First-principles data

SrGeSO6 in P312; PBEsol; static dielectric constant ε0 10.6
Rb2ZnO2 in Ibam, on the lattice of K2ZnO2; r2SCAN; static dielectric constant ε0 9.5